DFT results

Formula	Space group	Method	Calculated band gap [eV]
GaB2As3	Cm, no. 8	r²SCAN0	1.97